compound  space group  case  functional  remark  result
CuGaAl  -  (110)-oriented film, thickness ≈ 8 Å  LDA  -  work function Φ 4.98 eV
monoclinic TiIrSi2  P2_1/m  -  PET-MAD-S 1.6 (machine-learned potential)  without LO-TO splitting  top zone-centre optical mode 446 cm^-1